bare TiN(100), reaction C12H28NSi* → CH3* + C11H25NSi* at a full inhibitor layer of (dimethylamino)dimethyl(octyl)silane (bound by SiMe2(nOct)(NMe2) → SiC12H28N* + ½ H2; 1.1 per nm²), 1.78 nm² cell / rev-vdW-DF2//r2SCAN+rVV10 (remark: r2SCAN+rVV10 missed its lab check on layers' densities and losses; a higher saddle may lie on the way; the saddle may be that of another motion) / E<sub>a</sub> 1.97 eV
bare copper(111), reaction [C6H6N]* + Ru(EtCp)2 → EtCp* + [C6H6N]Ru(EtCp) (Ru(EtCp)2 = bis(ethylcyclopentadienyl)ruthenium) at a full inhibitor layer of aniline (bound by aniline → C6H6N* + ½ H2; 5.4 per nm²), less one molecule per cell,, A = 1.48 nm², P = 10 Pa / transition-state theory on rev-vdW-DF2//r2SCAN+rVV10 (remark: not checked against measurements; a higher saddle may lie on the way; a surface atom is drawn up, over an unknown barrier; an inhibitor lifts off the surface, over an unknown barrier; from a constrained structure, not a true saddle; the products lie above the transition state; with estimated vibrations) / log10(k/s⁻¹) from the adsorbed state at 250 °C -20.7
bare W-terminated WC(0001), reaction MoO2Cl2 → MoO2Cl* + Cl* at a full inhibitor layer of (dimethylamino)trimethylsilane (bound by SiMe3(NMe2) → SiC4H12N* + CH3*; 1.1 per nm²), A = 0.88 nm², P = 10 Pa / transition-state theory on rev-vdW-DF2//r2SCAN+rVV10 (remark: not checked against measurements; an upper limit; with estimated vibrations) / base-10 logarithm of the per-site net rate in s⁻¹ at 250 °C, assuming no competing reactions 4.2 / base-10 logarithm of the per-site net rate in s⁻¹ at 400 °C, assuming no competing reactions 4.2 / base-10 logarithm of the per-site net rate in s⁻¹ at 550 °C, assuming no competing reactions 4.1
amorphous SiO<sub>2</sub> surface with an OH density of 4.1 nm⁻², reaction Si(OH)(OtBu)3 → C12H27O4Si* + H* (by O-H scission, and then H2O leaves to the gas; Si(OH)(OtBu)3 = tris(tert-butoxy)(hydroxy)silane) at a full inhibitor layer of (dimethylamino)trimethylsilane (bound by SiMe3(NMe2) + H* → SiC3H9* + C2H7N; 2.8 per nm²), supercell area of 1.45 nm² / rev-vdW-DF2//r2SCAN+rVV10 (remark: not checked against measurements; one patch of a glass that a learned potential made; the slab has a lower form) / ΔE<sub>rxn</sub> (separated reactants → adsorbed products) 2.40 eV / ΔE, separated reactants → separated products 2.46 eV
amorphous MoO3 with 4.1 OH per nm² (a model of molybdenum's native oxide), reaction O-[C4H12NSi]* + MoO2Cl2 → O-MoOCl2(O[C4H12NSi])* at a full inhibitor layer of bis(dimethylamino)dimethylsilane (bound by SiMe2(NMe2)2 + H* → SiC4H12N* + C2H7N; 2.0 per nm²), 1.46 nm² cell, gas at 10 Pa / transition-state theory on optB88-vdW//r2SCAN+rVV10 (remark: not checked against measurements; one patch of a glass that a learned potential made; with estimated vibrations) / log10(k/s⁻¹) from the adsorbed state at 400 °C 1.4
amorphous Al<sub>2</sub>O<sub>3</sub> surface with an OH density of 7.2 nm⁻², MoCl5 adsorbed on a full inhibitor layer of phenylphosphonic acid (bound by PhPO3H2 + OH* → PC6H6O3* + H2O; 3.6 per nm²), supercell area of 1.11 nm² / r2SCAN+rVV10 (remark: not checked against measurements; includes a rearrangement of the surface; one patch of a glass that a learned potential made; the slab has a lower form) / E<sub>ads</sub> of the molecule (negative = bound) -0.96 eV
(0001)-oriented wurtzite ZnO with a hydroxyl-terminated surface carrying 5.6 bridged OH groups/nm², reaction Hf(NMe2)4 → Hf(NMe2)3* + NMe2* (Hf(NMe2)4 = tetrakis(dimethylamido)hafnium) at a full inhibitor layer of (dimethylamino)trimethylsilane (bound by SiMe3(NMe2) + H* → SiC3H9* + C2H7N; 2.8 per nm²), less one molecule per cell,, A = 1.44 nm², P = 10 Pa / transition-state theory on optB88-vdW//r2SCAN+rVV10 (remark: not checked against measurements; a lower path may exist; a surface atom is drawn up, over an unknown barrier; from a constrained structure, not a true saddle; other bonds change too; the polar slab has an unscreened field; the top may be a constrained point on the way into the layer; with estimated vibrations) / base-10 logarithm of the per-site net rate in s⁻¹ at 150 °C, assuming no competing reactions -4.0 / base-10 logarithm of the per-site net rate in s⁻¹ at 250 °C, assuming no competing reactions -4.3 / base-10 logarithm of the per-site net rate in s⁻¹ at 350 °C, assuming no competing reactions -5.0
bare tungsten(110), reaction WF6 → WF5* + F* at a full inhibitor layer of bis(dimethylamino)dimethylsilane (bound by SiMe2(NMe2)2 → SiC4H12N* + C2H6N*; 1.3 per nm²), less one molecule per cell,, A = 1.48 nm², P = 10 Pa / transition-state theory on optB88-vdW//r2SCAN+rVV10 (remark: not checked against measurements; other bonds change too; with estimated vibrations) / base-10 logarithm of the per-site net rate in s⁻¹ at 250 °C, assuming no competing reactions 4.1 / base-10 logarithm of the per-site net rate in s⁻¹ at 400 °C, assuming no competing reactions 4.1 / base-10 logarithm of the per-site net rate in s⁻¹ at 550 °C, assuming no competing reactions 4.0
amorphous HfO2 with 6.7 OH per nm², HfCl4 adsorbed on a full inhibitor layer of benzotriazole (bound by benzotriazole + OH* → C6H4N3* + H2O; 4.2 per nm²), less one molecule per cell,, 1.19 nm² cell, gas at 10 Pa / transition-state theory on r2SCAN+rVV10 (remark: not checked against measurements; it binds more strongly between the inhibitors; one patch of a glass that a learned potential made; rates may be too high at low temperature; with estimated vibrations) / common logarithm of the fraction of sites occupied by the intact molecule at equilibrium at 250 °C, disregarding reactions -4.1
Si0.5Ge0.5(100)-(2×1), with one H on each dimer atom, reaction MoOCl4 → MoCl4* + O*, 1.22 nm² cell / rev-vdW-DF2//r2SCAN+rVV10 (remark: r2SCAN+rVV10 missed its lab check on barriers; a higher saddle may lie on the way; an electron probably moves on adsorption; one random arrangement of the alloy; other bonds change too) / E<sub>TS</sub> − E<sub>IS</sub>, with the adsorbed state as initial state (IS) 1.03 eV
Si(100)-2×1:H, with a single H on every dimer atom, H2 adsorbed on a full inhibitor layer of butylphosphonic acid (bound by BuPO3H2 + H* → PC4H10O3* + H2; 5.1 per nm²), supercell area of 1.18 nm² / transition-state theory on HSE06-D3(BJ)//r2SCAN+rVV10 (remark: r2SCAN+rVV10 missed its lab check on layers' densities and losses) / log10 k<sub>des</sub> (k<sub>des</sub> in s⁻¹) for desorption of the intact molecule at 150 °C 12.2 / log10 k<sub>des</sub> (k<sub>des</sub> in s⁻¹) for desorption of the intact molecule at 250 °C 12.2 / log10 k<sub>des</sub> (k<sub>des</sub> in s⁻¹) for desorption of the intact molecule at 350 °C 12.2 / log10 k<sub>des</sub> (k<sub>des</sub> in s⁻¹) for desorption of the intact molecule at 450 °C 12.1
bare Ru(0001), reaction Ru(tmm)(CO)3 → Ru(tmm)(CO)2* + CO* (Ru(tmm)(CO)3 = tricarbonyl(trimethylenemethane)ruthenium) at a full inhibitor layer of butyltrihydroxysilane (bound by Si(nBu)(OH)3 → SiC4H11O3* + ½ H2; 5.1 per nm²), 1.57 nm² cell, gas at 10 Pa / transition-state theory on rev-vdW-DF2//r2SCAN+rVV10 (remark: not checked against measurements; a structure isn't fully relaxed; from a constrained structure, not a true saddle; the inhibitors move aside, over an unknown barrier; with estimated vibrations) / log10(k/s⁻¹) from the adsorbed state at 250 °C -43.9
amorphous Si3N4 with 4.3 NH2 and 4.3 NH per nm², bis(cyclopentadienyl)nickel adsorbed, 1.16 nm² cell / rev-vdW-DF2//r2SCAN+rVV10 (remark: not checked against measurements; one patch of a glass that a learned potential made; the slab has a lower form) / E<sub>ads</sub> of the molecule (negative = bound) -0.61 eV
bare cubic TaN(100), distorted, reaction RuCpEt(CO)2 → C9H9O2Ru* + H* (by C-H scission, on the surface's metal atoms; RuCpEt(CO)2 = dicarbonyl(cyclopentadienyl)(ethyl)ruthenium), 1.54 nm² cell, gas at 10 Pa / transition-state theory on optB88-vdW//r2SCAN+rVV10 (remark: r2SCAN+rVV10 missed its lab check on sticking probabilities; a structure isn't fully relaxed; assumes that the H is carried off; its electronic state is in doubt; the ideal slab's distortion is peculiar to this cell; with estimated vibrations) / base-10 logarithm of the per-site net rate in s⁻¹ at 150 °C, assuming no competing reactions -2.4 / base-10 logarithm of the per-site net rate in s⁻¹ at 250 °C, assuming no competing reactions 0.6 / base-10 logarithm of the per-site net rate in s⁻¹ at 350 °C, assuming no competing reactions 2.6 / base-10 logarithm of the per-site net rate in s⁻¹ at 450 °C, assuming no competing reactions 3.8